PBEsol on HSE06 geometries gives Tc_{i} in diamond cubic Si (charge 0, spin 1/2, about D2d symmetry, nucleus: Si with 4 Si at 2.35 to 2.36 Å, 4.52 Å from the atom with the most spin, mean of 8 alike) (remark: not a gapped ground state in this method; sensitive to the k-mesh; the isotropic part lacks core polarization) an isotropic hyperfine interaction with the ²⁹Si nucleus of -13.2 MHz and an A_dip(²⁹Si) (A∥ = A_iso + 2A_dip) of -0.41 MHz.